Within HSE06, SrZn2OS2 (Pmn2_1) is found to have an E_form of -1.6 eV per atom.

Within r²SCAN, 2H-LiTaS2 (P6_3/mmc) is found to have an E_form of -1.4 eV per atom.

Within r²SCAN, Na2C2 (sodium carbide) (I4_1/amd) is found to have an E_form of 0.3 eV per atom. Experiment gives Na2C2 (I41/acd) a formation enthalpy of 4.1 kcal/mol.

Pd2AgSi (palladium silver silicide) (Cmcm) was studied in r²SCAN, where its E_form equals -0.4 eV per atom.

AgHgSBr (P2_12_12_1) was studied in r2SCAN+rVV10, where its E_form equals -0.3 eV per atom.

Within r2SCAN+rVV10, NaRu3P3 (sodium ruthenium phosphide) (I4/mmm) is found to have an E_form of -0.6 eV per atom.

Within r²SCAN, intermetallic Ni4Al3 (R-3) is found to have an E_form of -0.6 eV per atom.

LiMn2Cr3O8 (R3m) was studied in PBE+U, where its E_form equals -2.2 eV per atom.

Within r2SCANh, LaLuO3 (lanthanum lutetium oxide) (Pnma) is found to have an E_form of -3.8 eV per atom.

Within r²SCAN, intermetallic ThCoGa4 (Cmcm) is found to have an E_form of -0.5 eV per atom.

CsAlF4 (cesium aluminum fluoride) (I4_1/amd) was studied in HSE06, where its E_form equals -3.5 eV per atom.

Within PBE, Ta2Os4IrPt (I4/mmm) is found to have an E_form of -0.3 eV per atom.

Within r²SCAN, MnRhH2 (manganese rhodium hydride) (R-3m) is found to have an E_form of -0.1 eV per atom.

Y4OsBrCl3 (P-1) was studied in HSEsol, where its E_form equals -1.6 eV per atom.

YCuSe2 (yttrium copper selenide) (P2_1/c) was studied in r2SCAN+rVV10, where its E_form equals -1.4 eV per atom.

Y3SBr7 (P3m1) was studied in r2SCAN+rVV10, where its E_form equals -2.1 eV per atom.

CdSnAs2 (cadmium tin arsenide) (Pmc2_1) was studied in PBE, where its E_form equals -0.1 eV per atom. When CdSnAs2 (I-42d) is measured, the formation enthalpy is -60.7 kJ/mol, or -0.157 eV/atom.

Na5N8 (sodium nitride) (I4/mmm) was studied in r²SCAN, where its E_form equals -0.1 eV per atom.

Within r2SCAN+U, MgCrO3 (magnesium chromium oxide) (P-1) is found to have an E_form of -2.4 eV per atom.

Within vdW-DF3-opt2, KSnAs (potassium tin arsenide) (P6_3mc) is found to have an E_form of -0.4 eV per atom.

V2CrB2P2 (P6_3/mmc) was studied in r²SCAN, where its E_form equals -0.7 eV per atom.

BeSiSe3 (I-42d) was studied in r2SCAN+rVV10, where its E_form equals -0.6 eV per atom.

Within r2SCAN+rVV10, RbBr5 (rubidium bromide) (P4bm) is found to have an E_form of -0.7 eV per atom.

Within r²SCAN, Na2SbO3 (C2/m) is found to have an E_form of -1.6 eV per atom.

Within r²SCAN, intermetallic Os2IrHg2Zn (P4/mmm) is found to have an E_form of 0.7 eV per atom.

GeAs2Te (R-3m) was studied in r2SCAN+rVV10, where its E_form equals 0.0 eV per atom.

Within r²SCAN, Li3Cu3O4 (lithium copper oxide) (Cmmm) is found to have an E_form of -1.2 eV per atom.

Within r²SCAN, Li2HfVO4 (P-1) is found to have an E_form of -2.8 eV per atom.

CH2P2Cl4 (C2) was studied in r2SCAN+D4, where its E_form equals -0.5 eV per atom.

NaO2 (Immm) was studied in r2SCAN+rVV10, where its E_form equals -0.9 eV per atom. In experiments on NaO2 (Fm-3m), the formation enthalpy is -260.2 kJ/mol (298 K).

Within r²SCAN, GdCoP (gadolinium cobalt phosphide) (I4_1md) is found to have an E_form of -1.0 eV per atom.

Within PBE, CsRbS (cesium rubidium sulfide) (F-43m) is found to have an E_form of -1.0 eV per atom.